low-density a-InGaZnO4 model with ρ = 5.24 g·cm⁻³, O atom (bonded to 2 Ga and 1 Zn; 3.05 Å from the defect) at an O vacancy (charge 0; the missing O was bonded to 1 In, 1 Ga and 1 Zn; nearest metals Zn at 1.7 Å, In at 1.7 Å, Ga at 2.8 Å, In at 3.1 Å and Ga at 3.3 Å) by HSE06 on r2SCAN geometries (remark: such values missed their lab check; a learned potential made the glass) -> ¹⁷O NMR quadrupolar coupling parameter C_Q 5.27 MHz